DFT results

| Formula | Space group | System | Method | Remark | Activation energy for Ni-vacancy-mediated diffusion at equilibrium under Ni-rich conditions, referenced to the most stable site [eV] | Equilibrium activation energy for diffusion by the Ni vacancy mechanism, relative to its most stable site (Al-rich limit) [eV] |
|---|---|---|---|---|---|---|
| Ni₂Al₃ | P-3m1, No. 164 | Ta dissolved, element-rich limits at μi = μi(pure element) or where a vacancy formation energy reaches zero, other compounds neglected | r²SCAN | this method missed its lab check; may not be converged with the cell's size; this route is in doubt | 6.64 | 2.38 |